Simulation summary

Q: What does r²SCAN give for a Zn atom (neighbours O at 1.99, 2.02 and 2.16 Å; H at 1.72 and 1.96 Å; nearest metal In at 2.87 Å; 1.72 Å from the defect) at an O vacancy holding two H (charge 0; as two H on metals; the missing O was bonded to 3 In and 1 Zn; nearest metals In at 1.8 Å, Zn at 2.0 Å, In at 2.2 Å, In at 2.6 Å and Ga at 3.5 Å) in am-InGaZnO4 (remark: not checked against measurements; a learned potential made the glass; includes a lasting rearrangement of the glass; with the core hole its sign may differ)?
A: The initial-state Zn 1s core-level binding energy shift relative to the Zn average in the defect-free film is 0.96 eV and the Zn 1s binding energy shift in the initial-state approximation, relative to the same atom without the defect is 0.50 eV.